First-principles data

compound  space group  functional  result
Sm2MnCo3Si4(104) slab  P-4m2  r²SCAN  surface energy per unit area 1.69 J/m^2
Ba2HfReN5  Imma  r²SCAN  ρ 7.75 g/cm³; energy relative to competing phases -72 meV/atom; E_coh per atom 5.84 eV per atom
Cu3FeGaRh3O9  P3m1  r2SCAN+U  highest magnetic moment on any atom 4.03 μB; E(lowest non-FM order) − E(FM) -7 meV per magnetic atom
Ti2CoPd5  Cmcm  GGA-PBEsol  atomic volume 14.0 Å3/atom